YPd7 in Fm-3m / HSE12 / B_0: 147 GPa
Ti2In in P63/mmc / rMS-RPBEl / mean atomic volume: 18.6 Å3/atom